When (dimethylamino)trimethylsilane adsorbed on clean Ni(100) (not dissociated, surface concentration 1.04E14 cm-2) is calculated with vdW-DF2, the shortest bond from adsorbate N to surface Ni is 2.33 Å.